According to SG4, the orthorhombic Cu2HgGeS2Te2 (110) surface (space group Fmm2, #42) (slab thickness = 14.5 Å) (remark: doubtful: the cells may differ in a second way, such as a distortion that only some of them made, so their differences needn't come from the stated change) has an electron affinity χ of 4.80 eV.